Simulation summary

A neutral vacant tellurium site (Va_{Te}) (next to 6 Ge) in GaGe2SbTe5 [No. 156] (36 atoms per supercell, pure elements as reference) was studied in vdW-DF-cx (remark: doubtful: it includes the strain energy of another functional's geometry), where its E_form equals 1.56 eV.
A neutral selenium-on-sulfur antisite (Se_{S}) in PbCdSSe [No. 160] (28 atoms per supercell, pure elements as reference) was studied in PET-OMAD-S (machine-learned potential), where its E_form equals 0.09 eV.
Within r2SCAN+rVV10, a neutral molybdenum-on-selenium antisite (Mo_{Se}) in 2H-molybdenum diselenide (24-atom cell, Mo-rich growth conditions) is found to have an E_form of 3.80 eV.
A neutral vacant carbon site (Va_{C}) in silicon carbide (SiC) [No. 44] (Si-rich chemical potentials, 32 atoms per supercell, biaxial ε∥ = +2.25% in (110)) was studied in PET-OMat-S (machine-learned potential), where its E_form equals 3.25 eV.
A neutral zinc-on-cadmium antisite (Zn_{Cd}) in MgCdZn2S4 [No. 156] (32 atoms per supercell, pure elements as reference) was studied in LDA (remark: doubtful: it includes the strain energy of another functional's geometry), where its E_form equals -0.07 eV.
Neutral lithium in an interstitial position (Li_{i}) in NbPS [No. 71] (30 atoms per supercell, pure elements as reference) was studied in PBE, where its E_form equals 0.48 eV.
A neutral selenium-on-sulfur antisite (Se_{S}) in Y2SSe2 [No. 187] (biaxially strained by -1% in the (0001) plane (ordered-cell indices), supercell of 35 atoms, chemical potentials of the pure elements) was studied in PBE (remark: doubtful: it includes the strain energy of another functional's geometry), where its E_form equals 1.01 eV.
A neutral vacant titanium site (Va_{Ti}) (site 1 of 2) in HfTiN2 [No. 10] (24 atoms per supercell, pure elements as reference) was studied in SevenNet-0 (machine-learned potential), where its E_form equals 3.03 eV.
A neutral vacant cadmium site (Va_{Cd}) (site 6 of 6) in Cd6SSe5 [No. 156] (36 atoms per supercell, pure elements as reference) was studied in r2SCAN (remark: doubtful: it includes the strain energy of another functional's geometry), where its E_form equals 3.73 eV.
A neutral vacant carbon site (Va_{C}) (site 1 of 5) in Ta2Nb2TiC5 [No. 8] (30 atoms per supercell, pure elements as reference) was studied in PBE, where its E_form equals 0.41 eV.
A neutral Sb-on-Te antisite (site 5 of 6) in a sheet of BiSb3Te6 (20-atom cell, from the pure elements) was studied in AM05 (remark: doubtful: it includes the strain energy of another functional's geometry), where its E_form equals 0.98 eV.
A neutral vacant niobium site (Va_{Nb}) (12-fold site) in Nb5Se4 [No. 87] (27-atom cell, Nb-rich growth conditions) was studied in PBEsol, where its E_form equals 1.91 eV.
Within PBEsol, a neutral vacant scandium site (Va_{Sc}) in scandium oxysulfide (Sc2O2S) [No. 194] (30 atoms per supercell, pure elements as reference) is found to have an E_form of 10.87 eV.
Within PBEsol, a neutral O vacancy (next to 3 In and 1 Zn) in InGaZnO4 [R3m] (28-atom cell, from the pure elements) is found to have an E_form of 4.19 eV.
A neutral vacant phosphorus site (Va_{P}) (site 3 of 4) in InAl2P3 [No. 25] (24 atoms per supercell, pure elements as reference) was studied in PBEsol+D3(BJ) (remark: doubtful: it includes the strain energy of another functional's geometry), where its E_form equals 3.57 eV.
A neutral vacant sodium site (Va_{Na}) in sodium tetraiodoaluminate (NaAlI4) [No. 62] (24 atoms per supercell, pure elements as reference) was studied in MACE-MPA-0 (machine-learned potential), where its E_form equals 2.72 eV.